Task: estimate the ωB97M-V//r2SCAN+rVV10 with a CCSD(T) cluster correction result for the reaction Ga(CH3)3(g) + H* → Ga(CH3)2* + CH4(g) (exchange with a surface group; the two bonds swap partners) at a surface Si atom on hydrogen-passivated silicon (111) surface (slab model with a 1.15 nm² lateral cell) (remark: not checked against measurements).
Answer: adsorption energy before reaction (negative if bound) -0.42 eV, reaction energy ΔE, separated reactants → separated products -0.93 eV, E(adsorbed products) − E(separated reactants), before desorption -1.08 eV and energy of desorption of the gaseous product 0.16 eV

Q: What does rev-vdW-DF2//r2SCAN+rVV10 give for the reaction GeCl2(g) + H* → GeHCl2* (insertion in a surface bond) at a surface Ge atom on H-covered Ge(111) (1.25 nm² cell) (remark: not checked against measurements)?
A: The adsorption energy before reaction (negative if bound) is -0.47 eV and the energy change on going from the separated reactants to the product is -0.83 eV.

Task: estimate the r2SCAN+rVV10 result for the reaction Zr-O-H* + GaMe3 → Zr-O-GaMe2* + CH4 (next cycle's ligand exchange; following O-H* + ZrCl4 → O-ZrCl3* + HCl and then O-ZrCl3* + H2O → O-ZrCl2(OH)* + HCl and then O-ZrCl2(OH)* + H2O → O-ZrCl(OH)2* + HCl and then O-ZrCl(OH)2* + H2O → O-Zr(OH)3* + HCl; the grafted Zr is bonded to one O and one OH of the surface) on α-cristobalite SiO2(101) with 4.9 single silanols per nm² (1.63 nm² cell) (remark: not checked against measurements).
Answer: reactant adsorption energy (negative if bound) -0.99 eV, overall reaction energy ΔE (isolated reactants → isolated products) -1.50 eV, reaction energy at the best site found, after byproduct desorption and relative to the separated reactants -1.63 eV, energy of reaction with all products still adsorbed, relative to the isolated reactants -1.62 eV and volatile by-product desorption energy 0.12 eV

Task: estimate the r2SCAN+rVV10 result for the reaction N-H* + Al(NMe2)3 → N-Al(NMe2)2* + HNMe2 (first ligand exchange) on (0001)-oriented beta-Si₃N₄ with surface concentrations of 6.0 NH₂/nm2 and 6.0 NH/nm2 (simulation box cross-sectional area: 1.50 nm2) (remark: not checked against measurements).
Answer: reactant adsorption energy (negative if bound) -1.43 eV, overall reaction energy ΔE (isolated reactants → isolated products) -0.32 eV, reaction energy at the best site found, after byproduct desorption and relative to the separated reactants -1.07 eV, energy of reaction with all products still adsorbed, relative to the isolated reactants -1.94 eV and volatile by-product desorption energy 1.62 eV